Calculated properties

Crystal	System	Theory	Remark	Result
sulfur substituting for a single rhodium atom 0.8 Å beneath the silicon-terminated (011) surface of RhSi in the MnP structure	off-site relaxation of S, indices for a cell with b < a < c	rev-vdW-DF2	-	height of S above the clean surface's top atoms 0.82 Å; displacement of S from the lattice site 1.83 Å; distance from S to the nearest Si 2.20 Å; distance from S to the nearest Rh 2.39 Å; Bader charge of S -0.82 e; largest displacement of a host atom 0.19 Å
S in place of one Si atom 0.5 Å below the Si-terminated tetragonal WSi2(112) surface	S relaxes off the site	rev-vdW-DF2	metastable, as a structure with a displaced host atom lies lower	height of S above the clean surface's top atoms 0.72 Å; displacement of S from the lattice site 1.64 Å; distance from S to the nearest Si 2.11 Å; distance from S to the nearest W 2.50 Å; Bader charge of S -0.99 e; largest displacement of a host atom 0.41 Å
S_Al in Al3Sc(111) (top surface layer, Al/Sc-terminated)	-	rev-vdW-DF2	metastable, as the impurity lies lower away from the site	height of S above the clean surface's top atoms 0.10 Å; displacement of S from the lattice site 0.68 Å; distance from S to the nearest Al 2.56 Å; distance from S to the nearest Sc 2.77 Å; Bader charge of S -1.42 e; largest displacement of a host atom 0.22 Å
S in place of one Mo atom 5.0 Å below the Si-terminated tetragonal MoSi2(112) surface	S relaxes off the site	rev-vdW-DF2	-	height of S above the clean surface's top atoms -5.07 Å; displacement of S from the lattice site 0.88 Å; distance from S to the nearest Si 2.25 Å; distance from S to the nearest Mo 2.60 Å; Bader charge of S -1.33 e; largest displacement of a host atom 0.36 Å
S in place of one Ni atom in the top plane of the ferromagnetic Ni(100) surface	optimized geometry has S off its nominal site	rev-vdW-DF2	-	height of S above the clean surface's top atoms 1.26 Å; displacement of S from the lattice site 2.19 Å; distance from S to the nearest Ni 2.13 Å; Bader charge of S -0.43 e; change in the slab's magnetic moment -1.4 μB; largest displacement of a host atom 0.09 Å
subsurface interstitial S under the Mo(110) surface	1.8 S atoms/nm², most stable site 2.15 to 4.3 Å deep	rev-vdW-DF2	metastable, as a structure with a displaced host atom lies over 1 eV lower	height of S above the clean surface's top atoms -4.21 Å; distance from S to the nearest Mo 2.13 Å; Bader charge of S -1.07 e
Si-terminated TaSi2(10-12) slab with one S atom substituted for Si in its uppermost atomic plane	optimized geometry has S off its nominal site	rev-vdW-DF2	-	height of S above the clean surface's top atoms 0.82 Å; displacement of S from the lattice site 1.79 Å; distance from S to the nearest Ta 2.38 Å; Bader charge of S -0.81 e; largest displacement of a host atom 0.17 Å
S substituting for one Rh atom at a depth of 5.2 Å in Rh(110)	-	rev-vdW-DF2	-	height of S above the clean surface's top atoms -4.81 Å; displacement of S from the lattice site 0.54 Å; distance from S to the nearest Rh 2.31 Å; Bader charge of S -0.24 e; largest displacement of a host atom 0.07 Å
Si-terminated CoSi2(111) slab with one S atom substituted for Si in its uppermost atomic plane	-	rev-vdW-DF2	-	height of S above the clean surface's top atoms 0.09 Å; displacement of S from the lattice site 0.09 Å; distance from S to the nearest Co 2.24 Å; Bader charge of S -0.52 e; largest displacement of a host atom 0.08 Å
Si-terminated NbSi2(10-12) slab with S substituted at one Si site 0.4 Å below the surface	-	rev-vdW-DF2	-	height of S above the clean surface's top atoms -0.29 Å; displacement of S from the lattice site 0.24 Å; distance from S to the nearest Nb 2.57 Å; distance from S to the nearest Si 2.62 Å; Bader charge of S -0.91 e; largest displacement of a host atom 0.08 Å
S substituting for one Ir atom at a depth of 3.8 Å in Ir(100)	-	rev-vdW-DF2	the real surface reconstructs, unlike this one	height of S above the clean surface's top atoms -3.75 Å; displacement of S from the lattice site 0.57 Å; distance from S to the nearest Ir 2.40 Å; Bader charge of S -0.15 e; largest displacement of a host atom 0.05 Å
one S atom filling a single Cu vacancy 3.5 Å beneath the Al-terminated (001) facet of CuAl2 (θ)	optimized geometry has S off its nominal site	rev-vdW-DF2	a host atom moved far off its site	height of S above the clean surface's top atoms -2.00 Å; displacement of S from the lattice site 1.47 Å; distance from S to the nearest Cu 2.46 Å; distance from S to the nearest Al 2.47 Å; Bader charge of S -1.59 e; largest displacement of a host atom 1.44 Å